Task: estimate the r2SCAN+rVV10 result for C14H18O2 [P-1].
Answer: volume 8.1 Å³ per atom

Q: What does r2SCAN meta-GGA give for Zr2AlGe3 [Amm2]?
A: The elastic constant (C11) is 233 GPa, the elastic constant (C12) is 100 GPa, the elastic constant (C13) is 62.4 GPa, the elastic constant (C22) is 225 GPa, the elastic constant (C23) is 58.0 GPa and the elastic constant (C33) is 171 GPa.

Task: estimate the r2SCAN meta-GGA result for SrMgCu$_2$Ga$_2$ [P-3m1].
Answer: wavelength (dip in reflectance) 540 nm and reflectance (dip in reflectance) 47 %

Q: What does HSE06 hybrid DFT give for NaSrCuS$_2$ [P2/c]?
A: The calculated band gap is 3.40 eV.

Task: estimate the r2SCAN meta-GGA result for ScFe$_4$Ga$_8$ [I4/mmm].
Answer: bulk modulus 106 GPa

Task: estimate the HSE06 hybrid DFT result for CsLiLaCl5 [C2/c].
Answer: calculated least direct gap 6.29 eV and calculated band gap with spin-orbit coupling 6.19 eV

Q: What does r2SCAN meta-GGA give for Ta$_4$Ru$_5$Rh [C2/m]?
A: The interband ε2 (0.5 eV) is 38, the interband ε2 (0.75 eV) is 36, the interband ε2 (1 eV) is 33, the interband ε2 (1.25 eV) is 31, the interband ε2 (1.5 eV) is 31 and the interband ε2 (2 eV) is 31.

Q: What does r2SCAN+U give for CrReO$_4$ [C2/m]?
A: The electrons per atom (filled shells, Cr 3d) is 4.1, the band centre from the Fermi level (filled shells, Cr 3d) is -3.71 eV, the electrons per atom (filled shells, Re 5d) is 4.4, the band centre from the Fermi level (filled shells, Re 5d) is -5.52 eV, the electrons per atom (filled shells, O 2p) is 4.9 and the band centre from the Fermi level (filled shells, O 2p) is -5.43 eV.

Task: estimate the r2SCAN meta-GGA result for yavapaiite-type BaZr(PO$_4$)$_2$.
Answer: elastic constant (C11) 71.0 GPa, elastic constant (C12) 46.5 GPa, elastic constant (C13) 29.8 GPa, elastic constant (C22) 182 GPa, elastic constant (C23) 55.6 GPa and elastic constant (C33) 113 GPa

Task: estimate the r2SCAN meta-GGA result for LaWN$_3$ [R3m].
Answer: distance to the next valence band 0.25 eV

Q: What does r2SCAN+rVV10 shifted to the HSE06 gap give for TlPuH$_2$Cl$_8$ [P-1]?
A: The refractive index at long wavelengths is 1.91, the electronic permittivity is 3.65, the refractive index at 589 nm is 2.13, the birefringence at long wavelengths is 0.103, the birefringence at 589 nm is 0.216 and the onset of direct absorption at 1 per μm is 2.12 eV.

Task: estimate the r2SCAN shifted to the HSE06 gap with spin–orbit coupling result for Rb$_3$Bi(PO$_4$)$_2$ [P-3m1].
Answer: onset of direct absorption at 1 per μm 4.61 eV, calculated onset above band gap 0.33 eV, onset of direct absorption at 10 per μm 4.94 eV, direct absorption at 589 nm 0.00 per μm and efficiency of an ideal solar cell 0.5 μm thick by direct absorption 0.0 %